crystal, space group, method, result
SnAg2Se2S, "Cmc21, orthorhombic", r2SCAN+rVV10, density ρ 5.58 g cm⁻³; E_hull (compound itself excluded from the hull) 39 meV/atom; atomization energy per atom 3.31 eV per atom
SmRh, Pm-3m, r²SCAN, density ρ 9.98 g cm⁻³; E_hull (compound itself excluded from the hull) 11 meV/atom; total DOS at the Fermi energy 0.58 per eV per atom